Calculated properties

Al2TeO6 in P42/mnm by r2SCAN meta-GGA -> electronic permittivity by r2SCAN 3.54
C11H9O10 in R3, No. 146 by r2SCAN meta-GGA -> electronic permittivity by r2SCAN 2.04
MgPtF6 in R-3 by r2SCAN meta-GGA -> electronic permittivity by r2SCAN 2.55
LaYAl2O6 in Pmn21 by r2SCAN meta-GGA -> electronic permittivity by r2SCAN 4.11
CsBi2F7 in Immm by r2SCAN meta-GGA -> electronic permittivity by r2SCAN 2.74
SiNF in Pca21 by r2SCAN meta-GGA -> electronic permittivity by r2SCAN 2.73
beta-dicalcium silicate in P21/c, No. 14 by r2SCAN meta-GGA -> electronic permittivity by r2SCAN 3.10
CsAlW2O8 (cesium aluminum tungstate) in P-3m1, No. 164 by r2SCAN meta-GGA -> electronic permittivity by r2SCAN 2.68
ZnSc2O4 spinel by r2SCAN meta-GGA -> electronic permittivity by r2SCAN 4.15
Ruddlesden-Popper rubidium tetrachlorocadmate by r2SCAN meta-GGA -> electronic permittivity by r2SCAN 2.67
Be4Al5B11O28 in P2, No. 3 by r2SCAN meta-GGA -> electronic permittivity by r2SCAN 2.73
palladium tin fluoride (PdSnF8) in C2/m, No. 12 by r2SCAN meta-GGA -> electronic permittivity by r2SCAN 3.03
CsTeF5 (cesium pentafluorotellurate(IV)) in Pnma, No. 62 by r2SCAN meta-GGA -> electronic permittivity by r2SCAN 2.29
KB3Cl3 in R-3, No. 148 by r2SCAN meta-GGA -> electronic permittivity by r2SCAN 2.49
α-barium pyrophosphate by r2SCAN meta-GGA -> electronic permittivity by r2SCAN 2.61
KNa2AlV2O8 in P-3m1, No. 164 by r2SCAN meta-GGA -> electronic permittivity by r2SCAN 3.25
potassium silver oxide (KAgO) in I4/mmm, No. 139 by r2SCAN meta-GGA -> electronic permittivity by r2SCAN 3.66
SrAlO(BO3) in Pccn, No. 56 by r2SCAN meta-GGA -> electronic permittivity by r2SCAN 2.68
Ta9O21(AsO4) in I-4, No. 82 by r2SCAN meta-GGA -> electronic permittivity by r2SCAN 4.52
Cs2PdBr4 in P4/mmm by r2SCAN meta-GGA -> electronic permittivity by r2SCAN 2.87
CaZnSi3O8 in P-1, No. 2 by r2SCAN meta-GGA -> electronic permittivity by r2SCAN 2.63
ilmenite sodium bismuthate in R-3, No. 148 by r2SCAN meta-GGA -> electronic permittivity by r2SCAN 4.01
lithium thallium oxide (LiTlO2) in I41/amd, No. 141 by r2SCAN meta-GGA -> electronic permittivity by r2SCAN 5.93